bixbyite Y2O3, Cu_i diffusion, charge state +1; RPA+ on HSE06's orbitals (remark: The test that the top is a first-order saddle didn't settle; this method missed its lab check); Em (3D) 0.70 eV
Sb2 Se3 [No. 12], Sn_Sb, Wyckoff 4i, x = 0.11, y = 0, z = 0.45, growth conditions giving the defect its lowest formation energy; r2SCAN+rVV10 with HSE06 band edges; E_f(q = +1, EF = E_VBM) 0.30 eV; E_f(q = -1, EF = E_VBM) 0.54 eV
Ag2 Cd1 S2 Se2 Si1 [No. 5], V_Se; DD-RSH-CAM; (+2/0) thermodynamic transition level above the valence band edge 0.97 eV; (+2/0) thermodynamic transition level below the conduction band edge 1.18 eV
Cr1 Fe1 Mg1 O4(101) surface [No. 74], a half layer of Fe termination above Mg; r2SCAN+U; local magnetic moment of the topmost Fe atoms 3.21 Bohr magnetons